Within LDA, a neutral Zr vacancy defect (Vac_{Zr}) in ordered Hf0.5Zr0.5Se2 (P-3m1) (36 atoms per supercell) (remark: doubtful) is found to have a total spin moment m_s of the cell of 0.007 μB.
Within PBE+D3, a neutral Al vacancy defect (Vac_{Al}) (site 1 of 2) in rhombohedral Al4C3 (28 atoms per supercell) is found to have a total spin moment m_s of the cell of 0.984 μB and a largest on-site spin moment of 0.273 μB.
Within GGA-PBEsol, a substitutional Ga impurity at the Mg site (Ga_{Mg}) in cubic perovskite KMgF3 (1/8 substitution) is found to have a total spin moment m_s of the cell of 0.999 μB.
Within GGA-PBEsol, a neutral Hf vacancy defect (Vac_{Hf}) in ordered Hf0.5Ti0.5O2 (Pmn2_1) (24 atoms per supercell) is found to have a total spin moment m_s of the cell of 4 μB and a largest on-site spin moment of 0.601 μB.
Within vdW-DF-C09, a substitutional P impurity at the S site (P_{S}) (site 5 of 5) in ordered SnS1.25Se0.75 (P1) (1/10 substitution) is found to have a total spin moment m_s of the cell of 0.998 μB and a largest on-site spin moment of 0.376 μB.
Within r²SCAN, a substitutional N impurity at the O site (N_{O}) (site 3 of 3) in Ta2O5 (Pmmn) (10% N substitution) is found to have a total spin moment m_s of the cell of 1 μB and a largest on-site spin moment of 0.546 μB.
A substitutional O impurity at the F site (O_{F}) (next to 3 Ca, 6 F and 1 Pb) in Ca3PbF8 (Cmmm) (1/16 substitution) was studied in optB88-vdW, where its total spin moment m_s of the cell equals 1 μB and its largest on-site spin moment equals 0.527 μB.
Within PBE+D3(BJ), Sb substituting for Se in In2SeS (P-6m2) (1 in 8) (remark: doubtful) is found to have a total spin moment m_s of the cell of 0.427 μB and a largest on-site spin moment of 0.091 μB.
Within r2SCAN+D3(BJ), Cl substituting for S in defect chalcopyrite ZnGa2S4 (I-4) (1 in 20) is found to have a total spin moment m_s of the cell of 1 μB and a largest on-site spin moment of 0.215 μB.
A neutral Ba self-interstitial (Ba_{i}) in benitoite-type BaTiSi3O9 (28 atoms per supercell) was studied in GGA-PBEsol (remark: doubtful), where its total spin moment m_s of the cell equals 2 μB and its largest on-site spin moment equals 0.786 μB.
Within GGA-PBEsol, a substitutional C impurity at the N site (C_{N}) (next to 2 Al and 2 Ga) in ordered Ga0.2Al0.8N (Imm2) (20% C substitution) (remark: doubtful) is found to have a total spin moment m_s of the cell of 0.450 μB and a largest on-site spin moment of 0.133 μB.
Within r2SCAN+rVV10, a substitutional S impurity at the Cl site (S_{Cl}) in FeOCl (P2/c) (1/12 substitution) is found to have a total spin moment m_s of the cell of 0.925 μB and a largest on-site spin moment of 3.714 μB.
Within r2SCAN+rVV10, a substitutional Mn impurity at the Hg site (Mn_{Hg}) (next to 3 S and 1 Te) in Hg3S2Te (P3m1) (1/12 substitution) (remark: doubtful: the moment doesn't fit the electron count, so bands are partly filled on this k-mesh) is found to have a total spin moment m_s of the cell of 4.892 μB and a largest on-site spin moment of 4.226 μB.
A substitutional N impurity at the O site (N_{O}) (5-fold site) in BaBe3O4 (P-62c) (1/32 substitution) was studied in GGA-PBE, where its total spin moment m_s of the cell equals 1 μB and its largest on-site spin moment equals 0.495 μB.
Within AM05, Y substituting for Ba in cubic BaCl2 (Fm-3m) (1 in 8) is found to have a total spin moment m_s of the cell of 0.996 μB and a largest on-site spin moment of 0.623 μB.
A neutral Ga vacancy defect (Vac_{Ga}) (4-fold site) in Ga2CS (R3m) (28 atoms per supercell) was studied in rSCAN (remark: doubtful: the moment doesn't fit the electron count, so bands are partly filled on this k-mesh), where its total spin moment m_s of the cell equals 1.222 μB and its largest on-site spin moment equals 0.470 μB.